DFT results

1. PtNb [P4/mmm]: r2SCAN a-axis length 2.804 Å, c-axis length 4.108 Å
2. WHfO$_4$ [I4$_1$md]: WC electronic density of states near the Fermi level (within about 0.4 eV) 0.373 states/eV per atom
3. TiRh6Al5 [Cmmm], (010) surface, 12.6 Å film: r2SCAN electronic density of states near the Fermi level (within about 0.2 eV) 0.377 states/eV per atom
4. Pt5Ni4, (001) film, about 8 Å thick ({210} on the underlying cubic axes), with Ir for the outermost Ni: HSE06 net spin moment 0.6 μB per atom
5. Ni$_7$Pt$_2$Ca$_3$ [R$\bar{3}$m], neutral vacancy on the Ca sublattice (16-fold site), pure-element reservoirs, 36-atom supercell: PBEsol formation enthalpy 2.9 eV
6. In$_3$Rh$_3$Nb$_3$LiNa$_2$ [Imm2]: HSE06 enthalpy of formation -0.2 eV atom⁻¹
7. Zn$_4$HgCd$_3$S$_8$ [Pm]: HSE06 computed largest eigenvalue gap in the neighborhood of the Fermi level 2.047 eV, computed E$_{LUMO}$ − E$_{HOMO}$ 2.047 eV
8. WYN$_3$ (010) [Pmc2$_1$], 17.7 Å thick film: TASK conduction band minimum below the vacuum level 2.6 eV
9. Mn7AsP3 [P-6m2]: PET-OMat-S (machine-learned potential) Debye characteristic temperature from elastic data 474.4 K
10. V2S3 [R-3c], (10-11) surface, 4.6 Å film: PBEsol electronic density of states near the Fermi level (within about 0.2 eV) 0.499 states/eV per atom, spin polarisation in the vicinity of the Fermi level -29.17 %, maximum atom-resolved spin moment 0.915 Bohr magnetons
11. ScS (11$\bar{2}$0) [P6$_3$/mmc], 7.2 Å thick film: HSE06 work function φ 2.9 eV
12. NiSrGeN (100) [P4/nmm], 5.6 Å thick film: PBEsol+DMFT maximum PM-phase persistent d-shell moment 0.015 Bohr magnetons, maximum short-time (τ = 0) d-shell moment 0.631 Bohr magnetons, ratio of the quasiparticle effective mass to the band mass 1.006
13. Sc3BC3 [P4/mmm], (110) surface, 11.7 Å film: r2SCAN surface energy per unit area 1.3 J m⁻²
14. Cd2SnSiP4 [I-4], (100) surface, 5.8 Å film: HISS (remark: doubtful: it includes the strain energy of another functional's geometry) surface energy per unit area 0.9 J m⁻²
15. BaAl2O4 [P21/m]: mBJ median optical excitation energy 13.19 eV
16. IrZr (001) [Cmcm], 4.3 Å thick film: HSE06 work function φ 3.9 eV
17. Ru$_5$Mo$_3$ (11$\bar{2}$0) [P$\bar{6}$m2], 6.8 Å thick film: HSE06 electronic density of states near the Fermi level (within about 0.2 eV) 0.752 states/eV per atom
18. AgCa$_5$ [P4/mmm]: PET-OMAD-S (machine-learned potential) cell volume per atom 35 Å³ per atom
19. Na2MgSnSe4 [I-4]: PBEsol effective mass of electrons 0.24 mₑ
20. Zn$_2$CaRb$_2$S$_4$ [C2/m], neutral Rb self-interstitial, pure-element reservoirs, 36-atom supercell: HSE06 (remark: doubtful: it includes the strain energy of another functional's geometry) formation enthalpy 2.9 eV
21. Al$_4$P$_3$As [Amm2], neutral vacancy on the P sublattice (site 1 of 4), pure-element reservoirs, 32-atom supercell: vdW-DF-C09 (remark: doubtful: it includes the strain energy of another functional's geometry) formation enthalpy 4.0 eV
22. InAsF$_6$ (11$\bar{2}$0) [R$\bar{3}$], 11.4 Å thick film: PBEsol ionization energy 7.9 eV
23. CoNbP (100) [Pnma], 6.1 Å thick film: r²SCAN+rVV10 work function φ 4.7 eV
24. TaTi$_5$ [P2/m]: PBEsol (remark: doubtful: it relaxed to a cell whose proportions differ from the given one's by over 8%) bulk modulus B 129 GPa